## periclase (magnesium monoxide), B-B pair (B_Mg–B_Mg), charge +1, spin 1/2, about C2 symmetry, nucleus: Mg with 6 O at 2.00 to 2.15 Å and 1 B at 2.43 Å, 2.43 Å from the atom with the most spin, mean of 2 alike
DD-PBE0 on HSE06 geometries results
remark: this charge is never the stable one; the isotropic part lacks core polarization
isotropic ²⁵Mg hyperfine coupling a: -0.91 MHz
axial ²⁵Mg hyperfine coupling b (A∥ = a + 2b): -0.15 MHz